## Ta-doped Σ5 (210)[001] symmetric tilt grain boundary in fcc Cu, 1.17 solute atoms per nm²
RPBE results
remark: the same calculation in r2SCAN missed its lab check
segregation energy from its most stable site in bulk Cu (negative if bound) (most stable site): -0.39 eV